Computed values

gaseous Co(NMe2)2, name: bis(dimethylamido)cobalt by PBE0-D3(BJ)//ωB97X-D3(BJ) (remark: not checked against measurements; not a one-electron transition, so may not be a spectrum's first strong band) → vertical first electron affinity 0.84 eV, first VDE of the corresponding monoanion 0.98 eV
gaseous Ru(CO)4(thf), name: tetracarbonyl(tetrahydrofuran)ruthenium by B2GP-PLYP-D3(BJ)//ωB97X-D3(BJ) (remark: not checked against measurements; an electronic state is unsure) → vertical first electron affinity -0.16 eV
gaseous Cu(O2CH)2, name: bis(formato)copper by PBE0-D3(BJ)//ωB97X-D3(BJ) (remark: not checked against measurements; the double hybrid and the other functionals disagree) → vertical first electron affinity 1.32 eV, EA_ad (rearranged anion structure) 2.74 eV, vertical detachment energy (VDE) of the structurally rearranged anion 4.09 eV
gaseous WI2, name: tungsten diiodide by B2GP-PLYP-D3(BJ)//ωB97X-D3(BJ) (remark: not checked against measurements; probably a little low, as the bonds to iodine come out too short) → vertical first electron affinity 1.81 eV, first VDE of the corresponding monoanion 2.24 eV
gaseous CoI(CO)2, name: dicarbonyliodocobalt by B2GP-PLYP-D3(BJ)//ωB97X-D3(BJ) (remark: not checked against measurements; probably a little low, as the bonds to iodine come out too short) → vertical first electron affinity 1.01 eV, first VDE of the corresponding monoanion 1.65 eV
gaseous CH2=CF, name: 1-fluorovinyl radical by ωB97M-V//ωB97X-D3(BJ) (remark: not checked against measurements) → vertical first electron affinity 0.83 eV, first VDE of the corresponding monoanion 2.26 eV
gaseous SiClI, name: chloroiodosilylene by PBE0-D3(BJ)//ωB97X-D3(BJ) (remark: not checked against measurements) → vertical first electron affinity 1.34 eV, adiabatic electron affinity 1.61 eV, first VDE of the corresponding monoanion 1.76 eV
gaseous CoCp(CO), name: carbonyl(cyclopentadienyl)cobalt by r²SCAN-D4//ωB97X-D3(BJ) (remark: not checked against measurements; the double hybrid and the other functionals disagree) → vertical first electron affinity 0.64 eV